{"formula": "NbBiCa₂O₆", "sg": "#123", "xc": "DFT-PBE", "ΔEf [eV atom⁻¹]": -2.09}
{"formula": "ZnCu₃NiCo₃", "sg": "#187", "xc": "DFT (LDA)", "net magnetization [μ_B/atom]": 0.63}